We ran r²SCAN+rVV10 on Ca2MgCrN4 (I-4) and found that its theoretical density is 3.32 g/cc, its energy relative to the most stable decomposition products is 133 meV atom⁻¹ and its cohesive energy is 4.64 eV atom⁻¹.
We ran r²SCAN+U+rVV10 on trigonal Re2Ni2BiSbO14 (P3) and found that its theoretical density is 6.36 g/cc.
We ran optB88-vdW on MoTc7As15Te (Pm) and found that its theoretical density is 7.69 g/cc, its energy relative to the most stable decomposition products is 73 meV atom⁻¹ and its density of states at the Fermi level is 0.83 per eV per atom.
When rhombohedral Zr8NiAs4Te8 (R3m) is calculated with r2SCAN, the theoretical density is 6.27 g/cc, the energy relative to the most stable decomposition products is 28 meV atom⁻¹, the cohesive energy is 4.91 eV atom⁻¹ and the density of states at the Fermi level is 0.36 per eV per atom.
We ran r2SCAN on orthorhombic Ru16Ni8Ca8Cs3Si8P16 (Immm) and found that its theoretical density is 5.40 g/cc, its energy relative to the most stable decomposition products is 43 meV atom⁻¹, its cohesive energy is 5.02 eV atom⁻¹ and its density of states at the Fermi level is 0.38 per eV per atom.
We ran r2SCAN on CoAl3O6 (P2) and found that its theoretical density is 4.61 g/cc, its energy relative to the most stable decomposition products is 22 meV atom⁻¹ and its cohesive energy is 6.05 eV atom⁻¹.
We ran r²SCAN+rVV10 on orthorhombic InCuBaS3 (Pna2_1) and found that its theoretical density is 4.71 g/cc, its energy relative to the most stable decomposition products is 77 meV atom⁻¹ and its cohesive energy is 4.22 eV atom⁻¹.
When rhombohedral ZrUC2 (R-3m) is calculated with r2SCAN, the theoretical density is 10.25 g/cc, the energy relative to the most stable decomposition products is 11 meV atom⁻¹, the cohesive energy is 7.23 eV atom⁻¹ and the density of states at the Fermi level is 0.55 per eV per atom.
When Al2CaO4 (P21/c) is measured, the density is 2.98 g/cm³ (printed as relative density). When monoclinic Al2CaO4 (P2_1/m) is calculated with r2SCAN, the theoretical density is 3.63 g/cc, the energy relative to the most stable decomposition products is -11 meV atom⁻¹ and the cohesive energy is 6.27 eV atom⁻¹.
We ran r2SCAN on orthorhombic Rh2YLa (Amm2) and found that its theoretical density is 8.08 g/cc, its energy relative to the most stable decomposition products is 67 meV atom⁻¹, its cohesive energy is 5.51 eV atom⁻¹ and its density of states at the Fermi level is 0.26 per eV per atom.
We ran r²SCAN+rVV10 on Cu2HgSnTe3S (Cm) and found that its theoretical density is 6.53 g/cc, its energy relative to the most stable decomposition products is 35 meV atom⁻¹ and its cohesive energy is 3.08 eV atom⁻¹.
We ran r2SCAN on Y2SbO2 (I4/mmm) and found that its theoretical density is 5.61 g/cc, its energy relative to the most stable decomposition products is -20 meV atom⁻¹, its cohesive energy is 6.27 eV atom⁻¹ and its density of states at the Fermi level is 0.13 per eV per atom.
As measured, Cs2Ge2Se5 (monoclinic) has a density of 4.26 g/cm³ (calculated from X-ray cell). When Cs2Ge2Se5 (P-43m) is calculated with r²SCAN+rVV10, the theoretical density is 3.70 g/cc, the energy relative to the most stable decomposition products is 42 meV atom⁻¹ and the cohesive energy is 3.38 eV atom⁻¹.
We ran r²SCAN+rVV10 on Cs2Sc6S9 (P-31m) and found that its theoretical density is 3.36 g/cc, its energy relative to the most stable decomposition products is 44 meV atom⁻¹, its cohesive energy is 5.31 eV atom⁻¹ and its density of states at the Fermi level is 0.29 per eV per atom.
When cubic GaEu3O (Pm-3m) is calculated with r2SCAN, the theoretical density is 7.43 g/cc, the energy relative to the most stable decomposition products is 25 meV atom⁻¹, the cohesive energy is 3.89 eV atom⁻¹ and the density of states at the Fermi level is 1.71 per eV per atom.
When tetragonal Au4Mg2Cs (P4/mmm) is calculated with PBEsol, the theoretical density is 9.62 g/cc, the energy relative to the most stable decomposition products is 134 meV atom⁻¹ and the density of states at the Fermi level is 0.34 per eV per atom.
We ran rev-vdW-DF2 on monoclinic IrCsAs2Se6 (C2/m) and found that its theoretical density is 4.95 g/cc and its energy relative to the most stable decomposition products is 216 meV atom⁻¹.
We ran r2SCAN on tetragonal GeC2N4 (P-4n2) and found that its theoretical density is 2.21 g/cc, its energy relative to the most stable decomposition products is 266 meV atom⁻¹ and its cohesive energy is 5.24 eV atom⁻¹.
We ran r2SCAN on HfW7 (C2/m) and found that its theoretical density is 18.59 g/cc, its energy relative to the most stable decomposition products is 71 meV atom⁻¹, its cohesive energy is 7.76 eV atom⁻¹ and its density of states at the Fermi level is 0.36 per eV per atom.
When trigonal Nb2CTeSe (P3m1) (spin-paired calculation) is calculated with r²SCAN+rVV10, the theoretical density is 7.25 g/cc and the cohesive energy is 6.05 eV atom⁻¹.
When rhombohedral Pd6Y7Ca2 (R3) is calculated with r2SCAN, the theoretical density is 6.02 g/cc, the energy relative to the most stable decomposition products is 36 meV atom⁻¹, the cohesive energy is 4.54 eV atom⁻¹ and the density of states at the Fermi level is 0.92 per eV per atom.
We ran r2SCAN on B35 SnCo and found that its theoretical density is 8.62 g/cc, its energy relative to the most stable decomposition products is 52 meV atom⁻¹, its cohesive energy is 3.94 eV atom⁻¹ and its density of states at the Fermi level is 0.51 per eV per atom.
Experimentally, CdSiAs2 (chalcopyrite, I-42d) has a density of 5.12 g/cm³ (from lattice constants). When CdSiAs2 (P-4m2) is calculated with r²SCAN+rVV10, the theoretical density is 5.08 g/cc, the energy relative to the most stable decomposition products is 98 meV atom⁻¹ and the cohesive energy is 3.16 eV atom⁻¹.
We ran r2SCAN on Zr5N6 (C2/m) and found that its theoretical density is 6.33 g/cc, its energy relative to the most stable decomposition products is 28 meV atom⁻¹, its cohesive energy is 7.03 eV atom⁻¹ and its density of states at the Fermi level is 0.25 per eV per atom.